First-principles data

| Crystal | Symmetry | Theory | Density of states within about 0.4 eV of the Fermi energy [states/eV per atom] |
|---|---|---|---|
| ScTiCu4Al2 | P4/mmm | rev-vdW-DF2 | 0.329 |